Computed values

| compound | case | functional | isotropic ¹¹B hyperfine coupling a [MHz] | axial ¹¹B hyperfine coupling b (A∥ = a + 2b) [MHz] | quadrupole coupling eQVzz/h of ¹¹B [MHz] | net spin on the atom (in its Voronoi cell) [electrons] |
|---|---|---|---|---|---|---|
| cubic BN | nearest-neighbor C_B–C_B pair, charge +1, spin 1/2, about Cs symmetry, nucleus: B with 4 N at 1.55 to 1.57 Å, 2.34 Å from the atom with the most spin | PBEsol on HSE06 geometries | 20.4 | 1.56 | 0.36 | 0.023 |